First-principles data

Within r2SCAN ΔSCF on r2SCAN+rVV10 geometries, a C atom (bonded to 2 H and 2 C) of intact adsorbed Si(nPr)(OMe)3 on TiO₂(001) (anatase, hydroxylated, terminal OH at 4.7 nm⁻²) (coverage 0.78 × 10¹⁴ cm⁻²) (remark: its lab check passed, but had no case like this; the real surface's full reconstruction is left out) is found to have a core-level C 1s binding energy (from the vacuum level of the adsorbate-free surface, calibrated to one measured line) of 290.01 eV.

Within r2SCAN+rVV10//rev-vdW-DF2, the reaction CH3C(CH)CH* → CH3C(C)CH* + H* on Al/Cu-terminated θ-CuAl2(101) (remark: not checked against measurements; the surface itself rearranges) is found to have a reaction energy (each species adsorbed separately) of 0.03 eV.

A Rh substitutional on Sc (Rh_{Sc}) in cubic scandium oxide (space group Ia3̄, no. 206) (Wyckoff 8a site, 6-fold coordinated by O, mean neighbour distance 2.12 Å) was studied in r2SCAN with HSE06 band edges (remark: less sure for a partly filled d or f shell; the host's gap may be too narrow), where its transition level above valence band (-1/-2) equals 4.36 eV and its transition level below conduction band (-1/-2) equals 1.34 eV.

Within DFT (r2SCAN), an additional bismuth atom in the amorphous TiSi matrix (geometry-optimized from the largest cavities, site average) (remark: a learned potential made the glass) is found to have a Bader charge of Bi (at rest) of -0.67 e, a Bader volume of Bi (at rest) of 26.2 Å³, a magnetic moment of Bi (at rest) of 0 μB and a distance from Bi to its nearest atom (at rest) of 2.72 Å.

Within r2SCAN molecular dynamics, one impact of a neutral 50 eV Ar atom on Si(111), with one H on each top Si atom, after 5.2 exchanges per nm² of H for Cl (incident along the normal, aimed at a point 0.1 Å from the highest Si atom, on a line that passes 0.10 Å from H 1.5 Å above the top and 0.10 Å from Si at the top, slab at 0 K) (remark: not checked against measurements; one trajectory, not a mean) is found to have a number of the slab's bonds left broken (between the atoms that remain, after relaxing) of 4 and a number of new bonds in the slab (between the atoms that remain, after relaxing) of 9.

F at a subsurface interstitial site of the Ni-terminated δ-phase Ni₂Si(100) surface (lattice setting b < a < c, 1.9 × 10¹⁴ F atoms/cm², most stable site at depth 2.15–4.3 Å) was studied in RPBE on rescaled rev-vdW-DF2 geometries (remark: the same calculation in rev-vdW-DF2 missed its lab check on pure metals; metastable, as a structure with a displaced host atom lies lower), where its energy relative to F on the surface equals 4.34 eV.

The vacancy-S pair (V_{Ga}–S_{P}) in zinc-blende gallium phosphide (charge -1, spin 1/2, about Cs symmetry, nucleus: P with 3 Ga at 2.33 to 2.37 Å, with the most spin, mean of 2 alike) was studied in r2SCAN on HSE06 geometries, where its net spin on the atom (in its Voronoi cell) equals 0.316 electrons.

Within r2SCAN+rVV10, a Zr atom (in Cl3Zr; bonded to 3 Cl, and to 2 O of the surface) of the adsorbed product of the step O-H* + ZrCl4 → O-ZrCl3* + HCl on OH/H-terminated Ge(100)-(2×1) (one of each per dimer, all OH on the same side of the dimer row) (coverage 0.78 × 10¹⁴ cm⁻²) (remark: the product may have lower forms) is found to have a shortest bond length Zr-Cl of 2.35 Å, a longest bond length Zr-Cl of 2.44 Å, a shortest bond length Zr-O (to the surface) of 1.91 Å, a longest bond length Zr-O (to the surface) of 2.26 Å and a height above the adsorbate-free surface's top heavy atom of 1.1 Å.

A Zn atom (bonded to 4 O; 3.40 Å from the defect) at an O vacancy (charge +2; the missing O was bonded to 2 In and 2 Zn; nearest metals In at 2.4 Å, In at 2.5 Å, Zn at 2.6 Å, Zn at 2.6 Å and Zn at 3.4 Å) in amorphous InZnO_x (In/Zn = 1/5) was studied in DFT (r2SCAN) (remark: not checked against measurements; a learned potential made the glass; without the cell's charged background, about 0.2 eV higher per unit of positive charge; with the core hole its sign may differ), where its initial-state Zn 1s binding-energy shift (relative to its element's mean in the defect-free film) equals 0.04 eV and its initial-state Zn 1s binding-energy shift (relative to the same atom without the defect) equals -0.05 eV.

Within optB88-vdW//rev-vdW-DF2, Al(CH₃)₂Cl* → Al(CH₃)Cl* + CH₃* on Br-precovered, Al-terminated Al₃Ta(110) (7.2 Br/nm²) (surface cell area 1.4 nm²) (remark: the same calculation in rev-vdW-DF2 missed its lab check on clean surfaces' barriers; the barrier may be far too high, as the path may not begin at the reactant's lowest pose; the surface itself rearranges; counts from the reactant's rearranged layer; the top may be too high, as its layer is in a higher form than the reactant's; may include a further rebuilding of the surface; it binds differently on the clean surface; the clean surface's value is doubtful) is found to have an energy of the transition state less that on the clean surface, both relative to the gas of 1.70 eV.

Within B3LYP-D4/C-PCM, the first intermediate in the aqueous oxidation of the Ge-Si bond of Ge(OH)3-SiH3 (a cluster model of SiGe) by H2O2 with NH3 (3 further explicit waters, etchant at 1 mol/L, its parts already together, multistep oxidation; at this point: with the bond whole) is found to have a Ge-Si distance (bond to the leaving group) of 2.738 Å.

Within RPBE//rev-vdW-DF2, the reaction MoCl4* → MoCl3* + Cl* on Mo(321) precovered with 10.8 O per nm² (1.11 nm² cell) (remark: the layer rearranges into a higher form than its reference, and a lower one may exist) is found to have an energy of the transition state relative to the gas-phase reactant of -0.93 eV and an energy of the transition state less that on the clean surface, both relative to the gas of 2.80 eV.

Within LAK on r2SCAN geometries, a Ga atom (bonded to 4 O at 1.82 to 1.95 Å) in amorphous InGaO_x (In/Ga = 1/5) (pristine, quenched model 8) (remark: such values missed their lab check; a learned potential made the glass; the sign means little, as η is near 1) is found to have a quadrupole coupling C_Q of ⁷¹Ga of 22.8 MHz.

Within PBEsol ΔSCF on r2SCAN geometries, an In-on-As antisite defect (In_{As}) in CuAu-type In₀.₅Ga₀.₅As (In and Ga in alternate (001) planes (the real alloy is mostly random), charge +2, atom: As with 2 Ga at 2.50 to 2.51 Å and 2 In at 2.62 to 2.69 Å, 4.1 Å from the defect) (remark: such values missed their lab check; the ground state's spin is unsure; one k-point can split like atoms by about 0.3 eV) is found to have a core-level As 3d binding-energy shift (relative to the perfect crystal) of 0.47 eV.

The reaction O-H* + BCl3 + NMe3 → O-BCl2* + NMe3·HCl (first ligand exchange) on α-cristobalite SiO2(101) with 4.9 single silanols per nm² (1.63 nm² cell) was studied in transition-state theory on rev-vdW-DF2//r2SCAN+rVV10 (remark: r2SCAN+rVV10 missed its lab check on barriers; a higher saddle may lie on the way; other bonds change too), where its log10 of the rate constant of crossing the barrier in s⁻¹ (from the adsorbed state, 100 °C) equals 4.3, its log10 of the rate constant of crossing the barrier in s⁻¹ (from the adsorbed state, 200 °C) equals 6.5, its log10 of the rate constant of crossing the barrier in s⁻¹ (from the adsorbed state, 300 °C) equals 7.9 and its log10 of the rate constant of crossing the barrier in s⁻¹ (from the adsorbed state, 400 °C) equals 8.9.

CH₃N(CH₃)CH₂CH₂NCH₂ adsorbed on the Co/Si-terminated CoSi₂(110) surface was studied in RPBE//rev-vdW-DF2 (remark: the same calculation in rev-vdW-DF2 missed its lab check), where its adsorption energy (negative if bound) equals -1.02 eV and its formation energy (against CH4(g), NH3(g) and H2(g)) equals 6.19 eV.